Within r²SCAN, H solute atom at the [1-10]-axis Σ3 symmetric tilt CSL boundary on the (111) plane of bcc Ta (most stable site, one solute atom per 0.76 nm²) is found to have a nearest Ta neighbor distance of the H solute of 1.98 Å and a H solute Voronoi volume of 11.1 Å³.